crystal & symmetry & system & method & remark & result \\
\hline
ruthenium(0001) carrying a quarter monolayer of oxygen in hcp hollows, (2×2) & - & band of the bend of CH bonded to two C and Ru (mixed with the C-C stretch of CH bonded to two C and Ru; the highest in wavenumber of 7 such; 2 modes per cell) at the reacting site after the step RuCp2 → Ru(C5H5)* + C5H5*, 1.0 nm² cell & rev-vdW-DF2 & such values missed their lab check in r2SCAN+rVV10; another conformer than in r2SCAN+rVV10; the product may have lower forms & mean harmonic wavenumber weighted by IR intensity 1395 1/cm \\
bare GaSb(110) & - & etch step (*Sb)2(*SbH)GaBr → the surface without it + GaBr(g) (GaBr leaving; once the site has reacted with 1 HBr), 1.58 nm² cell & r²SCAN+rVV10 & not checked against measurements; it's only for a move to another site; the saddle may be that of another motion & forward activation energy 1.94 eV; backward barrier from the adsorbed product state 0.86 eV; effective activation energy E$_{a}$,eff (largest uphill climb from any state to a later one, desorption included) 2.22 eV \\
Ta$_{2}$O$_{5}$ in non-crystalline form & - & reaction Ta-O + H2S → Ta-SH + H-O of one molecule with one Ta-O bond, at one 2.01 Å bond picked for a low transition state, with the attacked Ta bonded to 5 O, and the leaving O to 3 Ta at angles of 100° and 141° to the bond, with the molecule beside it, before it reacts & r²SCAN+rVV10 & a learned potential made the glass & attacked-Ta Bader charge 2.89 e; q$_{Bader}$(leaving O) -1.27 e; Bader effective charge of the S atom originating from the molecule 0.08 e; net atomic charge of the transferred H from Bader analysis 0.03 e \\
gaseous MoO2(acac) & - & name: (acetylacetonato)dioxomolybdenum & G0W0@ωB97X-D3(BJ)//ωB97X-D3(BJ) & not checked against measurements & E$_{B}$ of occupied level 7 (numbered from the HOMO, degenerate levels grouped) 12.1 eV; E$_{B}$ of occupied level 8 (numbered from the HOMO, degenerate levels grouped) 12.4 eV; E$_{B}$ of occupied level 9 (numbered from the HOMO, degenerate levels grouped) 12.7 eV; E$_{B}$ of occupied level 10 (numbered from the HOMO, degenerate levels grouped) 13.0 eV; E$_{B}$ of occupied level 11 (numbered from the HOMO, degenerate levels grouped) 13.5 eV; E$_{B}$ of occupied level 12 (numbered from the HOMO, degenerate levels grouped) 13.8 eV \\
individual Zr atom on a free-standing graphene membrane with one C vacancy, its 3 undercoordinated neighbours replaced by N & - & - & RPBE on r²SCAN+rVV10 geometries & not checked against measurements; leaving the opening costs more & E$_{b}$ for penetration through the sheet, from the most stable site 1.78 eV \\
a-In–Ga–Zn–O with cation ratio In:Ga:Zn = 2:3:1 & - & In atom (neighbours O at 2.08, 2.10, 2.13, 2.19 and 2.31 Å; nearest metal Ga at 3.03 Å; 5.51 Å from the defect) at an O vacancy holding one H (charge 0; as H on metal; the missing O was bonded to 1 In and 2 Ga; nearest metals Ga at 1.8 Å, Ga at 2.0 Å, In at 2.5 Å, In at 2.6 Å and Ga at 3.5 Å) & HSE06 on r²SCAN geometries & not checked against measurements; a learned potential made the glass; it may ionize in a larger cell; this method's Ga and In couplings were 30 to 70% too small in two measured radicals; the isotropic part lacks core polarization; this form is never the stable one in HSE06 & ¹¹⁵In hyperfine tensor average (A$_{xx}$ + A$_{yy}$ + A$_{zz}$)/3 323 MHz; ¹¹⁵In hyperfine interaction along the principal axis of weakest coupling 320 MHz; ¹¹⁵In hyperfine coupling tensor principal component (intermediate in magnitude) 320 MHz; ¹¹⁵In hyperfine interaction along the principal axis of strongest coupling 328 MHz \\
a-In–Ga–Zn–O with cation ratio In:Ga:Zn = 2:1:3 & - & Zn atom (bonded to 4 O; 3.45 Å from the defect) at an O vacancy (charge +2; the missing O was bonded to 2 In and 2 Zn; nearest metals In at 2.4 Å, In at 2.4 Å, Zn at 2.6 Å, Zn at 3.4 Å and Zn at 3.5 Å) & DFT-r2SCAN & not checked against measurements; a learned potential made the glass; without the cell's charged background, about 0.2 eV higher per unit of positive charge; with the core hole its sign may differ & Zn 1s binding energy shift without final-state effects, relative to the Zn average in the defect-free film 0.25 eV; initial-state ΔBE(Zn 1s) vs. the same atom without the defect 0.33 eV \\
reaction Ir(C2H4)2(acac)* → Ir(C2H4)2* + acac* on Ir(211) precovered with 4.4 Al per nm² & - & 1.82 nm² cell, acac: acetylacetonate & harmonic transition-state theory on RPBE//rev-vdW-DF2 & an adsorbed state may be short-lived; the barrier may be far too high, as the path may not begin at the reactant's lowest pose; no saddle was found on the path; may be too fast, as any rise to the separated fragments isn't counted & 200 °C forward rate constant, log10(k/s⁻¹) 13.0; 300 °C forward rate constant, log10(k/s⁻¹) 13.1; 400 °C forward rate constant, log10(k/s⁻¹) 13.1 \\
intermediate in the aqueous oxidation of the Si-Ge bond of SiH$_{2}$(GeH$_{3}$)-GeH$_{3}$ (a cluster model of SiGe) by H$_{2}$O$_{2}$ & - & 6 further explicit waters, etchant at 1 mol/L, multistep oxidation; at this point: adduct & ωB97M-V/SMD//B3LYP-D4 & - & Wiberg bond order (WBO) of the silicon–germanium bond to the leaving group 0.93; q$_{IAO}$(central Si) 0.55 e; IAO-derived partial atomic charge on the Ge being displaced 0.17 e; Wiberg index of the Si–O bond just formed 0.34 \\
a-In–Ga–Zn–O with cation ratio In:Ga:Zn = 1:3:6 & - & O atom (bonded to 1 In and 3 Zn; to 1 In, 1 Ga and 2 Zn without the defect; 3.96 Å from the defect) at an O vacancy (charge +2; the missing O was bonded to 1 Ga and 2 Zn; nearest metals Zn at 2.3 Å, Zn at 2.4 Å, Zn at 2.9 Å, Ga at 3.0 Å and Ga at 3.1 Å) & LAK on r²SCAN geometries & such values missed their lab check; a learned potential made the glass; includes a lasting rearrangement of the glass & nuclear quadrupole coupling constant C_Q of ¹⁷O 1.00 MHz \\
Ta$_{5}$N$_{6}$ & P6$_{3}$/mcm, no. 193 & Ca interstitial migration & DFT-r2SCAN & not checked against measurements; the ideal crystal is unstable in this method; a lower path may be missing; may be a little too low, as the path may rely on the cell's periodic images & migration energy along [001] 8.08 eV; transition-state solution energy of Ca, highest saddle, vs. elemental bulk Ca 8.14 eV \\
clean ($\bar{1}$11)-oriented monoclinic ZrO$_{2}$ surface & - & surface O atom (bonded to H and 2 Zr; 0.1 Å above the adsorbate-free surface's top heavy atom) beside reacted SiMe3(OH) (split into C3H9OSi (on Zr) and H (on O)), coverage 0.75 per nm² & PBEsol ΔSCF on r²SCAN+rVV10 geometries & its lab check passed, but had no case like this; other products may be lower & O 1s binding energy (referenced to the vacuum level of the adsorbate-free surface, calibrated to one measured line) 536.56 eV; O 1s binding energy shift relative to the substrate peak 1.22 eV \\
BN & P63mc & wurtzite structure, in shear on (10-10) along [-12-10], other stresses relaxed & HSE06 on r²SCAN geometries & the same calculation in r2SCAN missed its lab check & τ$_{ideal}$ (est. at r2SCAN γ$_{peak}$) 77.5 GPa \\
the reaction SiHCl3* → SiCl3* + H* on Co/Si-terminated CoSi(100) precovered with 20.5 Co per nm² & - & 1.17 nm² cell & r²SCAN+rVV10//rev-vdW-DF2 & the same calculation in rev-vdW-DF2 missed its lab check on clean surfaces' barriers; the energy of spin polarization is rev-vdW-DF2's; it may split as it lands; the path may rise further; only an estimate, as no saddle converged; the slab's lower magnetic state isn't used; further bonds break past the saddle & forward barrier E$_{a}$,fwd, referenced to the adsorbed reactant 0.14 eV \\
cubic GaP & - & $\mathrm{N_{P}}$-$\mathrm{v_{Ga}}$ complex, charge -1, spin 1, about C3v symmetry, nucleus: P with 4 Ga at 2.36 to 2.39 Å, 3.93 Å from the atom with the most spin, mean of 6 alike & r²SCAN on HSE06 geometries & the isotropic part lacks core polarization & isotropic ³¹P hyperfine coupling constant 19.2 MHz; anisotropic part of the ³¹P hyperfine tensor, (A∥ − a$_{iso}$)/2 8.14 MHz \\
thermal ALD of NiAl on Al-terminated NiAl(100) from Ni(Me-amd)2, then AlH3(N(CH3)3) & - & doses: 10 Pa for 2 s then 100 Pa for 10 s, with 5 s purges, Me-amd: N,N'-dimethylacetamidinate & a mean-field microkinetic model on optB88-vdW//rev-vdW-DF2 (worse than guessing on published processes) & this model missed its lab check; growth from the precursor alone may be false; the precursor already loosens a ligand as it lands; the model has no sink for the precursor's carbon, so any that stays limits growth; saturation is unsure, as dense layers rebuild the surface; unlimited, CVD-like growth from an endless supply of gas, off the film's composition, with solid C favoured; the amount may depend on the film's assumed reach; the co-reactant alone keeps depositing its own metal; not yet steady & net Al GPC at 300 °C 2.5e+06 atoms/nm²; net Ni GPC at 300 °C 1100 atoms/nm² \\
amorphous In-Zn mixed oxide with a molar In-to-Zn ratio of 2:1 & - & O atom (bonded to 3 In; 2.65 Å from the defect) at an O vacancy holding one H (charge +1; as H on metal; the missing O was bonded to 4 In; nearest metals In at 1.9 Å, In at 2.4 Å, In at 2.4 Å, In at 2.8 Å and Zn at 3.5 Å) & DFT-r2SCAN & such values missed their lab check; a learned potential made the glass & nuclear quadrupole coupling constant C_Q of ¹⁷O 4.36 MHz; asymmetry η$_{Q}$ of the quadrupole coupling tensor 0.87 \\
(Nd, Al) co-substituted perovskite SrTiO$_{3}$ (2 Nd on Sr sites and 2 Al on Ti sites per 8 formula units) & - & one quasi-random cell, stress-free & DFT (LDA) & not checked against measurements & formation energy relative to 0.75 perovskite SrTiO$_{3}$ + 0.25 perovskite NdAlO$_{3}$ 48.7 meV per formula unit \\
SiOₓ (amorphous, x = 1.75, cell formula Si$_{40}$O$_{70}$) & - & reaction Si-O + HBr → Si-Br + H-O of one molecule with one Si-O bond, at one 1.62 Å bond picked as typical, with the attacked Si bonded to 4 O, and the leaving O to 2 Si at an angle of 127° to the bond & transition-state theory on r²SCAN+rVV10 & not checked against measurements; the glass is a bond-switching model; rough, as the saddle's unstable mode wasn't resolved; the attacked bond doesn't fully break; no tunnelling or back reaction & log10 of the frequency factor in s⁻¹ at 25 °C, zero-point term included 10.9; log10 of the rate constant in s⁻¹ from the pre-reaction complex at 400 °C -2.0; log₁₀ k$_{eff}$ (effective rate per bond in s⁻¹, equilibrium with 1 bar gas, 400 °C) -8.2; log10 of the frequency factor in s⁻¹ at 400 °C, zero-point term included 11.3; log10 of the rate constant in s⁻¹ from the pre-reaction complex at 900 °C 3.8; log₁₀ k$_{eff}$ (effective rate per bond in s⁻¹, equilibrium with 1 bar gas, 900 °C) -2.6 \\
SiO2 on the polar faces of 4H-SiC & - & Si atom (bonded to 3 O at 1.62 to 1.67 Å and 1 Si at 2.49 Å; 1.3 Å from the defect's centre; 4.6 Å into the amorphous SiO2 from the interface at the C face (000-1) of 4H-SiC) at an O vacancy (charge 0; 4.3 Å into the amorphous SiO2 from the interface at the C face (000-1) of 4H-SiC) in a stack & DFT-HSE06 & one small model of the interface & ground-state IAO charge of Si 1.43 e \\
α-quartz SiO2 & P3221 & Ge on Si's site next to Zr on Si's site, net spin 0 μB at charge 0 and 1 μB at charge -1 & HISS & the same atoms are lower as another defect; the pair isn't bound at some charges; one vibration describes it poorly; such values missed their lab check & Huang–Rhys factor in charge state 0, starting from the geometry of charge state -1 160; accepting-mode phonon energy ħΩ for charge state 0, along the 0/-1 configuration coordinate 20 meV; accepting-mode phonon energy ħΩ for charge state -1, along the 0/-1 configuration coordinate 23 meV; 0 K emission peak width (FWHM) for capture of a VBM hole by the -1 charge state 0.66 eV \\
HfF4(100) & - & ligand transfer F* + SiCl4 → Cl* + SiFCl3, which hands Cl to a top Hf atom (originally bonded to 6 F; already with 1 Cl in place of as many F), 1.52 nm² cell & rev-vdW-DF2//r²SCAN+rVV10 & r2SCAN+rVV10 missed its lab check on barriers & activation energy E$_{a}$, referenced to the adsorbed state 0.90 eV; E$_{TS}$ − E$_{separated}$ reactants 0.52 eV; backward barrier from the adsorbed product state 0.72 eV; effective activation energy E$_{a}$,eff (largest uphill climb from any state to a later one, desorption included) 0.90 eV \\
SiHCl$_{3}$* on Si-terminated Mo$_{3}$Si(110) precovered by CO* at 3.0 nm⁻² & - & 1.35 nm² cell & RPBE//rev-vdW-DF2 & the same calculation in rev-vdW-DF2 missed its lab check on clean surfaces & adsorption energy ΔE$_{ads}$ (exothermic negative) 0.24 eV; shift in adsorption energy vs. the clean surface (positive if weaker) 0.04 eV \\
encounter complex of H$_{2}$S with Ir(acac)(CO) before the gas-phase oxidative addition forming IrH(acac)(SH)(CO) & - & singlet; acac: acetylacetonate & r²SCAN-D4//ωB97X-D3(BJ) & not checked against measurements & H(298 K) − ΣH(free reactants, 298 K) -186.2 kJ mol⁻¹ \\
β-SiC & - & $\mathrm{v_{Si}}$-$\mathrm{H_{i}}$ complex, in its lowest form at each charge & DD-r²SCAN & the spin is unsure; not checked against measurements & relaxation volume in charge state 0 4.0 Å3; minimum dE_f/dε over defect orientations for biaxial tensile strain in the (001) plane, charge state 0 -92 meV/%; largest (most positive or least negative) strain derivative of the formation energy among defect orientations, (001) biaxial tension, q = 0 -72 meV/%; strain derivative of the defect formation energy for uniaxial stress along [110] (tensile strain positive), charge state 0, minimum over defect orientations -49 meV/%; dE_f/dε for uniaxial stress ∥ [110] (ε > 0 in tension, q = 0, max. over orientations) -31 meV/% \\
SiH$_{3}$SiH$_{2}$ adsorbate on CoSi$_{2}$(111) (Si termination) precovered with diisopropylacetamidinate at 1.3 nm⁻² & - & 1.49 nm² cell, iPr-amd: N,N'-diisopropylacetamidinate & RPBE//rev-vdW-DF2 & the same calculation in rev-vdW-DF2 missed its lab check on clean surfaces & formation energy ΔE$_{f}$ with respect to gaseous SiH$_{4}$ and H$_{2}$ 0.65 eV \\
Mo$_{2}$C & Pbcn, no. 60 & ζ-Fe2N-type structure, axes a < c < b, in shear on (010) along [100], other stresses relaxed & DFT-PBEsol & past the first instability in r2SCAN & true shear stress τ at γ = 17.5% 26.6 GPa; true shear stress τ at γ = 21% 28.4 GPa; true shear stress τ at γ = 24.5% 29.2 GPa; true shear stress τ at γ = 28% 28.5 GPa; true shear stress τ at γ = 31.5% 22.6 GPa \\
hydrolysis of the Si-Si bond in Si(SiH$_{3}$)(OH)$_{2}$-SiH$_{3}$ (a cluster model of silicon) in aqueous solution & - & 6 further explicit waters, in pure water, associative path & PBE0-D3(BJ)/SMD//B3LYP-D4 & this method missed its lab check & ΔG‡ at 25 °C (maximum rise in G from the reactants or any prior minimum) 75.6 kJ mol⁻¹; decadic logarithm of the Eyring–Polanyi rate per bond in s⁻¹ at 25 °C in neat water -0.5 \\
GaN & P6$_{3}$mc, no. 186 & primary Ga recoil, wurtzite structure, bonded to 4 N, 192-atom cell at 0 K, kicked about 3° off the line of one of its bonds, towards that neighbour, 3° from pointing at a bonded neighbour, 108° from the c axis, on a line that passes 0.1 Å from the N atom 1.9 Å ahead, one trajectory after a recoil of 27.1 eV & RPBE on r²SCAN geometries & not checked against measurements & max. PE over trajectory frames (perfect lattice taken as zero) 21.85 eV \\
dissociation of adsorbed Si$_{2}$H$_{6}$ into 2 adsorbed SiH$_{3}$ on Mo(321) at a Si precoverage of 5.4 nm⁻² & - & 1.11 nm² cell & harmonic transition-state theory on r²SCAN+rVV10//rev-vdW-DF2 & the same calculation in rev-vdW-DF2 missed its lab check on clean surfaces' barriers; an adsorbate has partly split; it may split as it lands; the barrier may be far too high, as the top wasn't joined to the reactant; no saddle, as the path falls straight to the products; further bonds break past the saddle & 200 °C forward rate constant, log10(k/s⁻¹) 2.9; 300 °C forward rate constant, log10(k/s⁻¹) 4.6; 400 °C forward rate constant, log10(k/s⁻¹) 5.7 \\
amorphous In-Ga mixed oxide with a molar In-to-Ga ratio of 3:1 & - & O atom (bonded to 2 In and 2 Ga at 1.99 to 2.14 Å), defect-free, quenched sample 8 & HSE06 on r²SCAN geometries & such values missed their lab check; a learned potential made the glass & nuclear quadrupole coupling constant C_Q of ¹⁷O -0.98 MHz \\
wurtzite AlN & P63mc & Ca on Al's site next to Li on Al's site, charge -2, spin 1/2, about Cs symmetry, nucleus: Al with 4 N at 1.86 to 1.90 Å, 4.5 Å from the atom with the most spin, mean of 2 alike & DFT-HSE06 & - & aluminum-27 nuclear quadrupole coupling eQV_zz/h 2.99 MHz; asymmetry of the EFG tensor 0.23; site spin magnetisation (Voronoi-cell integration) 0.003 electrons; site-projected net spin of p character (PAW sphere) 0.002 electrons; d-orbital spin population in the atom's PAW sphere 0.001 electrons \\